Simulation summary

Compound & Case & Functional & Remark & Result \\
\hline
amorphous SiO$_2$ with a surface OH density of 4.1 nm⁻² & etch step (*O)3SiCl + HF(g) → (*O)2SiClF + *OH (HF breaking the Si-O back bond), at the Si that starts bonded to O at 1.61, O at 1.63, O at 1.64 and Cl at 2.01 Å, whose 1.64 Å bond breaks, 1.45 nm² cell & HSE06-D3(BJ)//r2SCAN+rVV10 with a CCSD(T) cluster correction & r2SCAN+rVV10 missed its lab check on barriers; one patch of a glass that a learned potential made; one site of one small amorphous model; the surface is metastable, as it has a lower form & activation barrier (from the adsorbed state) 1.58 eV; transition-state energy (relative to the separated reactants) 0.96 eV; reverse barrier 2.13 eV \\
otherwise bare Si(001)-(2×1) & reaction Cl* + H* → HCl(g) (recombinative desorption) at the two atoms of one dimer (Si-Cl and Si-H), 2.36 nm² cell & r2SCAN+rVV10 & this method missed its lab check on barriers; no saddle was found & activation barrier 2.92 eV \\